orthorhombic C4HfSi3 (Amm2, no. 38), Imm2 order with 42% unlike pairs; GGA-PBEsol; ΔHf -0.1 eV/atom
hexagonal Al4MgSr (P6/mmm, no. 191); rSCAN (remark: doubtful: it includes the strain energy of another functional's geometry); ΔHf -0.2 eV/atom
tetragonal AsBr2ClSr3 (P4/mmm, no. 123); GGA-PBEsol; ΔHf -2.0 eV/atom
orthorhombic Au5Mn2Si (Pbam, no. 55); LDA (remark: doubtful: it includes the strain energy of another functional's geometry); ΔHf 0.2 eV/atom